PtIrW<sub>2</sub>Mo<sub>2</sub>Nb<sub>2</sub> in P1, no. 1, 2/2 superlattice by PET-OMat-S (machine-learned potential) → cell volume per atom 16.3 A^3/atom
Mo<sub>3</sub>Nb in R-3m, no. 166 by GGA-PBEsol → cell volume per atom 15.7 A^3/atom